Calculated properties

With PBEsol, we obtain for Ga3Sc2AlPN5 in #143 an a of 5.871 Å, a c lattice constant of 5.328 Å, a density ρ of 4.460 g/cm^3, a mean NN distance of 1.993 Å, a shortest bond length from P to its first coordination sphere of 2.354 Å and a longest P–neighbour distance in the first coordination sphere of 2.704 Å.